| Compound | Space group | Case | Theory | Remark | Result |
|---|---|---|---|---|---|
| low-cristobalite SiO2(101) (single-silanol coverage: 4.9 nm⁻²) | - | band of the torsion of OH bonded to Hf (one mode per cell) at the reacting site before the step Hf-O-H* + SiMe3(NMe2) → Hf-O-SiMe3* + HNMe2 (earlier: HfCl4 binds at O-H and loses Cl as HCl, then H2O replaces the grafted group's Cl with OH, releasing HCl (three times)), 1.6 nm² per periodic cell | DFT-PBEsol | such values missed their lab check in r2SCAN+rVV10; less sure, as it couples to atoms that were held | harmonic wavenumber 439 cm-1 |
| V_Ga near the interface of SiO2 on polar GaN surfaces | - | 3.3-Å depth in GaN relative to interface 1, (0001) (Ga-polar) GaN face adjoining SiO2, bonded to 4 N atoms | DFT-HSE06 | one site in one model; not converged with the cell's size; this method missed its lab check | effective correlation energy U (charge -1) 0.56 eV; effective correlation energy U (charge -2) 0.53 eV |
| cubic BAs | F-43m | diffusion of interstitial aluminum, path: the lowest for long-range travel, charge +3 | DFT-r2SCAN | not checked against measurements | lowest principal value of the saddle's elastic dipole less the ground state's orientation average (positive if it expands the crystal) -1.9 eV; middle principal value of the saddle's elastic dipole less the ground state's orientation average (positive if it expands the crystal) 6.8 eV; highest principal value of the saddle's elastic dipole less the ground state's orientation average (positive if it expands the crystal) 6.8 eV |
| hydroxylated w-ZnO(0001) with a bridging OH coverage of 5.6 nm⁻² | - | Cl atom (bonded to Si; one of 2 alike) of intact adsorbed SiHCl3, surface concentration Γ = 0.92 nm⁻² | r²SCAN on r²SCAN+rVV10 geometries | the slab has an unscreened polarization field; at best metastable, as a reacted form is lower; a bond of the surface opens | Bader charge of Cl (ground state) -0.74 e; Bader charge of Cl (with the core hole, counting its charge) -0.03 e; adsorbate's gain of Bader electrons with the core hole (which overstates the charge transfer) 0.18; range of the initial-state Cl 2p3/2 shifts over the like atoms (highest less lowest) 0.07 eV |